{"compound": "low-cristobalite SiO2 (101) facet terminated by single silanols at 4.9/nm²", "system": "C atom (in C4H9AlO; bonded to H, O and 2 C) of the adsorbed product of the step O-AlMe(OiPr)* + H → O-Al(OiPr)(CH2)* + H2 (earlier: AlMe2(OiPr) monomer binds at O-H and loses Me as CH4), coverage 0.61 per nm²", "method": "r²SCAN ΔSCF on r²SCAN+rVV10 geometries", "remark": "its lab check passed, but had no case like this; the product may have lower forms", "C 1s core ionization energy (relative to the vacuum level of the surface with no adsorbate, calibrated using one experimental peak) [eV]": 291.75}
{"compound": "Ru(0001), with a full layer of H in fcc hollows", "system": "C atom (bonded to 3 H and C) of intact adsorbed BuNH2, coverage 0.99 per nm²", "method": "PBEsol ΔSCF on r²SCAN+rVV10 geometries", "remark": "its lab check passed, but had no case like this; the hole is probably overscreened in this small cell", "C 1s binding energy (referenced to the Fermi level, calibrated to one measured line) [eV]": 284.99}
{"compound": "clean Rh(111)", "system": "C atom (in C2H5Zn; bonded to 2 H, C and Zn) of reacted ZnEt2 (split into C2H5Zn (on Rh) and C2H5 (on Rh)), coverage 1.01 per nm²", "method": "r²SCAN ΔSCF on r²SCAN+rVV10 geometries", "remark": "its lab check passed, but had no case like this; other products may be lower; a charge-transfer final state, so the main line may lie higher", "C 1s binding energy (referenced to the Fermi level, calibrated to one measured line) [eV]": 282.99}
{"compound": "Si(100)(2×1) with 0.5 ML OH and 0.5 ML H paired on each dimer, with OH confined to one side of the row", "system": "C atom (in C5H2F6O2; bonded to 3 F and C; one of 2 alike) of reacted hexafluoroacetylacetone (enol) (inserted into a surface Si-Si bond), coverage 0.85 per nm²", "method": "HSE06 ΔSCF on r²SCAN+rVV10 geometries", "remark": "its lab check passed, but had no case like this; other products may be lower; less sure, as electrons probably drifted into a level that the hole pulls down", "C 1s core ionization energy (relative to the vacuum level of the surface with no adsorbate, calibrated using one experimental peak) [eV]": 296.60}
{"compound": "hydroxylated m-HfO2(-111) slab with 2.3 singly coordinated and 2.3 bridge-bonded OH groups per nm² of surface", "system": "C atom (bonded to 2 H, C and Zn, and to Hf of the surface) of intact adsorbed ZnEt2, coverage 0.76 per nm²", "method": "PBEsol ΔSCF on r²SCAN+rVV10 geometries", "remark": "its lab check passed, but had no case like this", "C 1s core ionization energy (relative to the vacuum level of the surface with no adsorbate, calibrated using one experimental peak) [eV]": 288.81}
{"compound": "p(2×2)-O/Ir(111) (0.25 ML, fcc hollow)", "system": "C atom (bonded to H and 2 C, and to Ir of the surface; C-C 1.42 to 1.51 Å, C-surface Ir 2.17 Å; one of 3 alike) of intact adsorbed benzene, coverage 0.98 per nm²", "method": "RPBE ΔSCF on r²SCAN+rVV10 geometries", "remark": "its lab check passed, but had no case like this; a bond of the surface opens", "C 1s binding energy (referenced to the Fermi level, calibrated to one measured line) [eV]": 283.91}
{"compound": "bare amorphous InGaZnO4", "system": "C atom (in C2H6Al; bonded to 3 H and Al) of reacted AlMe3 (split into C2H6Al (on O and Zn) and CH3 (on In)), coverage 0.86 per nm²", "method": "PBEsol ΔSCF on r²SCAN+rVV10 geometries", "remark": "its lab check passed, but had no case like this; one small patch, and a learned potential made the glass; other products may be lower", "C 1s core ionization energy (relative to the vacuum level of the surface with no adsorbate, calibrated using one experimental peak) [eV]": 289.11}
{"compound": "bare Mo(110)", "system": "C atom (bonded to H and 2 C, and to Mo of the surface; C-C 1.43 to 1.45 Å, C-surface Mo 2.58 Å; one of 2 alike) of intact adsorbed benzotriazole, coverage 0.89 per nm²", "method": "PBEsol ΔSCF on r²SCAN+rVV10 geometries", "remark": "its lab check passed, but had no case like this", "C 1s binding energy (referenced to the Fermi level, calibrated to one measured line) [eV]": 284.74}
{"compound": "hydroxylated α-Al2O3 (0001) facet with bridge-bonded OH at a surface concentration of 15.3/nm²", "system": "C atom (in C3H8HfN; bonded to 2 H, N and C) of the adsorbed product of the step O-H* + (O)2Hf(NEtMe)2* → (O)3Hf(NEtMe)* + HNEtMe (earlier: Hf(NEtMe)4 binds at O-H and loses NEtMe as HNEtMe, then the grafted group loses NEtMe as HNEtMe to another O-H), coverage 0.73 per nm²", "method": "r²SCAN ΔSCF on r²SCAN+rVV10 geometries", "remark": "its lab check passed, but had no case like this; the product may have lower forms", "C 1s core ionization energy (relative to the vacuum level of the surface with no adsorbate, calibrated using one experimental peak) [eV]": 289.82}
{"compound": "clean Cu(111)", "system": "C atom (in C2H6N; bonded to 3 H and N; one of 2 alike) of the adsorbed product of the step SiMe3* → SiMe2* + Me* (earlier: SiMe3(NMe2) dissociates at its bond to NMe2), coverage 1.14 per nm²", "method": "r²SCAN ΔSCF on r²SCAN+rVV10 geometries", "remark": "its lab check passed, but had no case like this; the product may have lower forms", "C 1s binding energy (referenced to the Fermi level, calibrated to one measured line) [eV]": 285.06}
{"compound": "AlN(10-10) (clean surface)", "system": "C atom (in C2H6Al; bonded to 3 H and Al) of reacted AlMe3 (split into C2H6Al (on Al and N) and CH3 (on Al)), coverage 1.08 per nm²", "method": "HSE06 ΔSCF on r²SCAN+rVV10 geometries", "remark": "its lab check passed, but had no case like this; other products may be lower", "C 1s core ionization energy (relative to the vacuum level of the surface with no adsorbate, calibrated using one experimental peak) [eV]": 288.68}